Computed values

Calculations on LiZn2ScS4 in P3m1 with DFT-r2SCAN yield a bulk modulus of 64 GPa. Calculations on hexagonal AgAlO2 in P6/mmm, No. 191 with DFT-r2SCAN yield a net spin moment of 0.00 μ_B/atom. With r2SCAN+rVV10, we obtain for the orthorhombic SrHfSe3 (011) surface in Cmcm, No. 63 a surface energy σ of 0.69 J m⁻². Calculations on rhombohedral Ca4V3O7 in R-3, No. 148 (bands: r2scan, kelvin: 600) with r2SCAN+DMFT on the frontier bands at 600 K, paramagnetic yield an Eg from paramagnetic frontier-band DMFT of 3.7 eV and a single-axis long-lived local moment of the paramagnetic phase with the frontier bands treated in DMFT of 3 μB.